First-principles data

r²SCAN gives Ta at the Σ3 symmetric tilt boundary with (112) boundary plane and [1-10] tilt axis in fcc Ir (solute on the Ir site 0.5 Å away from the interface plane, boundary area of 0.72 nm² per solute atom) (remark: this method missed its lab check) a segregation energy from a substitutional site in bulk Ir (negative if bound) of 0.30 eV.